First-principles data

r²SCAN predicts that MnMg2SrSe4 (space group Cmcm) (remark: has imaginary modes) has a most imaginary phonon frequency of -45 cm-1, a highest phonon frequency of 291 cm-1 and a highest longitudinal phonon frequency at gamma of 290 cm-1.